First-principles data

- Cl-passivated Si0.5Ge0.5(100)-(2×1) surface, one Cl on each dimer atom, against amorphous SiO2 with an OH density of 4.1 per nm², initial uptake of Si3H8 with no inhibitor, p_precursor = 10 Pa: transition-state theory on r2SCAN+rVV10 (no better than guessing on published processes) (remark: this method missed its lab check on sticking probabilities; first steps on ideal surfaces, not a film's selectivity; one patch of a glass that a learned potential made; the limits are for a further step that takes 1 s or no time; the slab has a lower form; this approach missed its lab check on selectivity; uptake on Cl-terminated SiGe may be too low) lower limit of log10 of the uptake rate on Cl-terminated SiGe over that on SiO2 (400 °C) -5.0, lower limit of log10 of the uptake rate on Cl-terminated SiGe over that on SiO2 (500 °C) -4.3, lower limit of log10 of the uptake rate on Cl-terminated SiGe over that on SiO2 (600 °C) -3.8, upper limit of log10 of the uptake rate on Cl-terminated SiGe over that on SiO2 (400 °C) -2.0, upper limit of log10 of the uptake rate on Cl-terminated SiGe over that on SiO2 (500 °C) -1.7, upper limit of log10 of the uptake rate on Cl-terminated SiGe over that on SiO2 (600 °C) -1.5